single In atom adsorbed on monolayer 1T-HfS$_2$
functional: r²SCAN+rVV10
remark: may depend on the cell and k-mesh
shortest interatomic distance to S at the equilibrium adsorption site (lowest in energy): 2.89 angstrom
adsorption height at the most stable site, measured from the clean surface's topmost atom: 2.00 angstrom
Bader charge in the most favourable adsorption site: 0.75 e
adatom local spin magnetic moment, magnitude, by Hirshfeld analysis at the energetically most favourable site: 0.00 μ_B